Simulation summary

At the SCAN level, tetragonal Ca3W2N6 [I4/mmm] (remark: doubtful: it includes the strain energy of another functional's geometry) shows a ΔH_f of -1.09 eV atom⁻¹. According to r2SCAN, ZrMnGaC [P-6m2] (on the lattice of TiMnGaC) has a magnetization M of 0.37 μB/atom. At the r2SCAN level, monoclinic B2SbAs [Cm] (ε_[100] = +1%, uniaxial) shows a hole effective mass (harmonic mean over directions) of 0.276 m₀, an energy relative to the unstrained structure of 1.219 meV atom⁻¹ and a tension-positive uniaxial stress of 2.495 GPa. According to PBEsol, monoclinic Pb4SSeTe2 [C2/m] has an atomic volume of 30.0 Å^3/atom. According to MACE-MPA-0 (machine-learned potential), rhombohedral perovskite BiAlO3 has an atomic volume of 11.6 Å^3/atom. At the LDA level, orthorhombic C2H2N2S [Pnma] shows a hole effective mass (harmonic mean over directions) of 2.953 m₀. According to SCAN, tetragonal LaYLiAl [P4mm] (remark: doubtful: it includes the strain energy of another functional's geometry) has a ΔH_f of -0.21 eV atom⁻¹. According to r2SCAN, tetragonal CdZnGeSe4 [I-4] (biaxial ε_∥ = -3%, (001) plane) has an energy relative to the unstrained structure of 12.35 meV atom⁻¹ and an average in-plane normal stress (+ tensile, − compressive) of -2.652 GPa.